Calculated properties

When trigonal Cd3 S4 Se2 Zn3 (#156) (-1% equibiaxial strain in (0001)) is calculated with HSE06@PBE, the calculated smallest direct gap is 1.485 eV. When Na9Ga4 (Cmcm) (-3% biaxial strain in the (001) plane) is calculated with GGA-PBEsol, the density of states within about 0.4 eV of the Fermi level is 0.446 states/eV per atom and the mean in-plane stress, positive in tension is -1.486 GPa.